DFT results

Compound  Space group  Case  Functional  Remark  Result
Cu  Fm-3m  cleavage along the (311) plane, cleaved between atomic layers spaced 1.08 Å apart  DFT (r2SCAN)  not checked against measurements  relaxed work of separation W_sep in the 1×1 surface cell (both surfaces combined) 3.70 J m-2; rigid decohesion energy (sum over both surfaces, no relaxation) 3.81 J m-2; peak tensile stress in unrelaxed cleavage 22.8 GPa; opening displacement at peak traction 0.6 Å; rigid separation energy per cut bond 0.36 eV
Co  P6_3/mmc  decohesion at a (0001) layer of ruthenium atoms substituting for cobalt, 1 Ru per 4 primitive in-plane unit cells (planar density 4.78 × 10¹⁴ cm⁻²), electrically neutral cell, fracture plane between layers initially 1.98 Å apart  DFT (PBEsol)  not checked against measurements  relaxed W_sep (total for the two surfaces) 5.04 J m-2
Al  Fm-3m  decohesion at a (111) layer of calcium atoms substituting for aluminum, 1 Ca per 4 primitive in-plane unit cells (planar density 3.63 × 10¹⁴ cm⁻²), electrically neutral cell, fracture plane between layers initially 2.30 Å apart  r2SCAN+rVV10 on r2SCAN geometries  not checked against measurements  relaxed W_sep (total for the two surfaces) 1.467 J m-2
Ru  P6_3/mmc  decohesion at a (0001) layer of lithium atoms substituting for ruthenium, 1 Li per 4 primitive in-plane unit cells (planar density 3.95 × 10¹⁴ cm⁻²), electrically neutral cell, fracture plane between layers initially 2.13 Å apart  DFT (r2SCAN)  not checked against measurements  relaxed W_sep (total for the two surfaces) 4.91 J m-2